{"formula": "trigonal GaN2Sc", "sg": "P3m1, no. 156", "case": "(11-20) face, 8.4 Å film", "xc": "DFT-PBEsol", "E_vac − E_VBM [eV]": 4.4}
{"formula": "In2GaP3", "sg": "I-4m2", "case": "(100) surface, 6.1 Å film", "xc": "HSE06@PBE", "E_vac − E_VBM [eV]": 5.6}
{"formula": "cubic CaF2", "case": "(111) face, 6.3 Å film", "xc": "DFT-PBE", "E_vac − E_VBM [eV]": 8.0, "lab value": "CaF2 (Fm-3m): ionisation energy = 11.96 eV (printed as work function, counted from valence band top)"}
{"formula": "AlN3Sc2", "case": "(10-10) surface slab, about 8 Å thick ({211} on the underlying cubic axes), with Lu for the outermost Sc", "xc": "RPBE", "E_vac − E_VBM [eV]": 3.3}
{"formula": "Zn2PI", "sg": "P3m1", "case": "(11-20) surface, 8.1 Å film", "xc": "DFT-PBE", "E_vac − E_VBM [eV]": 5.4}
{"formula": "cubic Cl6K2Pd", "sg": "Fm-3m, no. 225", "case": "(111) face, 17.2 Å film", "xc": "DFT-PBE", "E_vac − E_VBM [eV]": 6.9}
{"formula": "rutile-type O2Si", "case": "(110) face, 9.0 Å film", "xc": "DFT (LDA)", "E_vac − E_VBM [eV]": 8.1, "lab value": "O2Si (amorphous): ionisation energy = 9.4 eV"}
{"formula": "Si3As3N", "sg": "P63/m", "case": "(0001) surface, 9.6 Å film", "xc": "DFT-PBEsol", "E_vac − E_VBM [eV]": 5.3}
{"formula": "Sn3S2Se4", "sg": "R3", "case": "sheet, 1 layer", "xc": "DFT-r2SCAN", "remark": "doubtful", "E_vac − E_VBM [eV]": 6.5}
{"formula": "BiSbSe2Te", "sg": "R3m", "case": "sheet, 3 layers", "xc": "r2SCAN+rVV10", "E_vac − E_VBM [eV]": 5.6}
{"formula": "trigonal AsIn3PSb", "sg": "P3m1, no. 156", "case": "(11-20) face, 6.5 Å film", "xc": "DFT-PBEsol", "E_vac − E_VBM [eV]": 4.9}
{"formula": "PtSe2", "case": "isolated sheet", "xc": "DFT-PBEsol", "E_vac − E_VBM [eV]": 5.7}